Calculations on MoPt2Si3 (space group Pmc2_1) (-1.5% uniaxial strain along [001]) with GGA-PBE yield a density of states N(E) averaged over approximately EF ± 0.4 eV of 0.199 states/eV per atom.